Simulation summary

## Ir2 Ru1 (Immm)
TM results
density of states within about 0.4 eV of the Fermi energy: 0.906 states/eV per atom

## Ca1 La1 Pt4 Sn2 (P-6m2), neutral Ca-on-La antisite defect, 32-atom cell
r2SCAN+SOC results
density of states within about 0.4 eV of the Fermi energy: 0.473 states/eV per atom